Calculated properties

| Crystal | System | Functional | Remark | Segregation energy of the most favorable segregation site, with respect to an interstitial site in bulk NiAl (negative for binding) [eV] |
|---|---|---|---|---|
| interstitial N at the coincidence interface of NiAl(110) with N-terminated wurtzite AlN(000-1) | areal solute density 1/0.93 nm⁻², commensurate 8:11 surface cells, θ = 12.4°, ε(AlN) = 3.7%, -2.7% | r2SCAN meta-GGA | not checked against measurements; an idealized interface, with no sites tried inside the AlN | -2.21 |